| Crystal | Space group | Case | Functional | Remark | Result |
|---|---|---|---|---|---|
| P_S in free-standing monolayer penta-PdS2 | - | - | HSE | such sites, shapes and spins missed their lab check | net spin moment (charge -1) 0.0 μB; distance from the P atom to its nearest neighbour, S (charge -1) 2.15 Å; Bader charge of the P atom (charge -1) 0.31 e |
| missing O atom near the interface of amorphous Al2O3 with amorphous InGa3Zn2O8 | - | 5.2 Å into the amorphous Al2O3 from interface 1, total charge +2, reaction: H in the O vacancy + H on a nearby anion → the vacancy + H2 | HISS | one path at one site in one model; the H2 is bound to the site; the reactants have a lower arrangement; the products have a lower arrangement; not checked against measurements | reaction energy (final less initial state) 1.12 eV |
| NH3 adsorbed on F-precovered Mo(110) with 10.7 F atoms per nm² | - | 1.12 nm² cell | rev-vdW-DF2 | this method missed its lab check on clean surfaces; the layer has a lower arrangement that the search missed | adsorption energy (negative if bound) -1.27 eV; change in adsorption energy from the clean surface (positive if weaker) -0.16 eV |
| NaMo6Se8 | R-3 | r2SCAN structure | HSE | - | ballistic conductance per area (across the (0001) plane) 0.125 ×10¹⁵ S/m²; ballistic conductance per area (across the (10-10) plane) 0.168 ×10¹⁵ S/m²; ballistic conductance per area (across the (11-20) plane) 0.163 ×10¹⁵ S/m²; ballistic conductance per area (across the (10-11) plane) 0.141 ×10¹⁵ S/m² |